Ba₂RuHgO₆ (Fm3̄m, no. 225) | PBEsol+SOC | density of states N(E) averaged over approximately EF ± 0.2 eV: 0.545 states/eV per atom | maximum spin magnetic moment on a single atom: 1.225 μB | largest absolute orbital contribution to an atom's magnetic moment: 0.106 μB
Sc2Co3Al (P63/mmc), on the lattice of Sc2Co3In | DFT (PBEsol) | magnetic moment per atom: 0.32 Bohr magnetons per atom
NaCaClBr2 (Cmcm) | PBE0 | theoretical E_gap: 6.25 eV
alpha-TeVO₄ (P2₁/c, no. 14), +1.5% biaxial strain in the (100) plane, other dimensions held | PET-OMat-S+D3(BJ) (machine-learned potential) | strain energy Es: 3.671 meV/atom | average in-plane normal stress (+ tensile, − compressive): 2.996 GPa
PbGe₂Si₅ (Pmm2, no. 25), at 6 GPa | GFN1-xTB (tight binding) | mean atomic volume: 23.0 Å³/atom
Fe₂Co₄AlSi (P4/nmm, no. 129) | DFT (PBEsol) | magnetic moment per atom: 1.31 Bohr magnetons per atom; vs lab value: Co2FeAl0.5Si0.5 (alloy, Heusler, Fm-3m): saturation moment per atom 1.38 μB (epitaxial film, SQUID magnetometry)
Ta2Pt2AlIn (P-4m2) | r2SCAN+rVV10 | mean atomic volume: 19.0 Å³/atom
B2 CsBr, -2.4% biaxial strain in the (110) plane | DFT-LDA | hole effective mass (harmonic mean over directions): 0.888 m0 | strain energy Es: 5.989 meV/atom | average in-plane normal stress (+ tensile, − compressive): -1.208 GPa